DFT results

formula & case & method & remark & result \\
\hline
amorphous SiO2 with 1.4 free OH per nm² & etch step (*O)3SiF + HF(g) + NH3(g) → (*O)2SiF2 + *OH + NH3(g) (HF breaking the Si-O back bond, with NH3 as the proton's relay), at the Si that starts bonded to F at 1.58, O at 1.63, O at 1.63 and O at 1.65 Å, whose 1.65 Å bond breaks, 1.45 nm² cell & HSE06-D3(BJ)//r²SCAN+rVV10 & r2SCAN+rVV10 missed its lab check on barriers; a barrierless path may exist; a higher saddle may lie on the way; one patch of a glass that a learned potential made; one site of one small amorphous model; the saddle covers only a later part of the step; the saddle covers only part of the step; the surface is metastable, as it has a lower form & reverse activation energy relative to the adsorbed products 1.29 eV \\
monoclinic hafnia & Lu$_\text{Hf}$-Sc$_\text{Hf}$ complex, charge -1, spin 1/2, about C1 symmetry, nucleus: Hf with 7 O at 2.04 to 2.23 Å, 2.2 Å from the atom with the most spin & HSE06 & this charge is never the stable one & net spin within the atom's Voronoi cell -0.012 electrons; l = 1 component of the spin population in the atom's PAW sphere -0.001 electrons; d-orbital spin population in the atom's PAW sphere -0.012 electrons \\
otherwise H-covered cubic SiC(001)-2×1 (3C polytype) & reaction SiHCl3(g) → SiHCl2* + Cl* (dissociative adsorption) at the two atoms of one dimer (bare Si and bare Si), 1.52 nm² cell & r²SCAN+rVV10 & this method missed its lab check on barriers & activation barrier from the adsorbed state 0.03 eV; apparent barrier referenced to separated reactants -0.48 eV; activation energy for the back reaction 2.46 eV; overall activation energy, largest rise from any state to a later one 0.03 eV \\